Calculated properties

HSE06 predicts that N on B's site in BN [F-43m] (charge -1, spin 1/2, about Cs symmetry, nucleus: B with 4 N at 1.51 to 1.59 Å, 1.51 Å from the atom with the most spin) (remark: in a test radical the isotropic part was over 25% off the all-electron value) has a ¹¹B Fermi contact term A_iso of -5.75 MHz and a b(¹¹B) (A∥ = a + 2b) of 2.23 MHz.
HSE06 predicts that the (Mg(Si) + B(Si)) complex in 4H-SiC (4H polytype, charge 0, spin 3/2, on the quasi-cubic site of Si and the quasi-cubic site of Si, about C1 symmetry, nucleus: B with 4 C at 1.67 to 1.77 Å, part of the defect, 1.67 Å from the atom with the most spin) (remark: the ground state is unsure; in a test radical the isotropic part was over 25% off the all-electron value) has a ¹¹B Fermi contact term A_iso of -7.32 MHz and a b(¹¹B) (A∥ = a + 2b) of 0.68 MHz.
DD-PBE0 on HSE06 geometries gives B on Al's site next to interstitial N in wurtzite AlN [P63mc] (charge +2, spin 1/2, about Cs symmetry, nucleus: B with 3 N at 1.45 to 1.47 Å, part of the defect, 1.45 Å from the atom with the most spin) a ¹¹B Fermi contact term A_iso of -21.0 MHz, a b(¹¹B) (A∥ = a + 2b) of 2.41 MHz, a nuclear quadrupole coupling constant of ¹¹B of 4.30 MHz and a Voronoi spin population of the atom of -0.009 electrons.